DFT results

crystal & symmetry & method & elastic shear modulus [GPa] & E [GPa] \\
\hline
A15 V3As & Pm-3n & r²SCAN & 117 & 297 \\
Be1 Re3 Ru2 & P-62m, no. 189 & r²SCAN & 107 & 290 \\